DFT results

TM gives iron replacing tungsten (Fe_{W}) in V2W [Fd-3m] (12.5% Fe) a D(E) averaged from about 0.4 eV below to about 0.4 eV above E_F of 0.692 states/eV per atom, a DOS spin polarization near E_F of 19.16 %, a total magnetic moment per cell of 3.744 Bohr magnetons and a maximum atom-resolved spin moment of 2.678 Bohr magnetons.
r2SCAN meta-GGA predicts that neutral antisite zirconium on the hafnium sublattice (ZrHf) in ordered Hf0.25Zr0.75Bi [Pmmn] (32-atom cell) has a D(E) averaged from about 0.4 eV below to about 0.4 eV above E_F of 0.549 states/eV per atom.
r2SCAN meta-GGA gives platinum replacing cobalt (PtCo) in Co2CuAl2 [R-3m] (1 in 14) a D(E) averaged from about 0.4 eV below to about 0.4 eV above E_F of 0.560 states/eV per atom, a DOS spin polarization near E_F of -38.68 %, a total magnetic moment per cell of 20.54 Bohr magnetons and a maximum atom-resolved spin moment of 1.683 Bohr magnetons.
r2SCAN meta-GGA gives neutral antisite zinc on the magnesium sublattice (ZnMg) in SrMgPt2Zn [I-4m2] (25-atom cell) a D(E) averaged from about 0.4 eV below to about 0.4 eV above E_F of 0.332 states/eV per atom.
DFT (PBEsol) predicts that Ag7AuAlGeSb [Cm] has a D(E) averaged from about 0.4 eV below to about 0.4 eV above E_F of 0.314 states/eV per atom, a Voigt–Reuss–Hill shear modulus of 23.30 GPa, a Young's modulus E in the Hill approximation of 65.24 GPa, a highest Gamma-point phonon wavenumber of the calculated cell of 212.6 cm^-1, a formation energy referenced to the Cm phases of Ag7AuAl2Sb and Ag7AuGe2Sb of 1.707 meV/atom and a ν (Hill average) of 0.400.
revTPSS predicts that Mg4TeSeS10 [P-1] has a D(E) averaged from about 0.4 eV below to about 0.4 eV above E_F of 0.250 states/eV per atom.
r2SCAN meta-GGA gives Ti6PdBi [Pm-3] a D(E) averaged from about 0.4 eV below to about 0.4 eV above E_F of 1.022 states/eV per atom.
HSE12s predicts that a neutral titanium-site vacancy (VTi) in YTi2Rh2 [I4/mmm] (25-atom cell) has a D(E) averaged from about 0.4 eV below to about 0.4 eV above E_F of 0.766 states/eV per atom.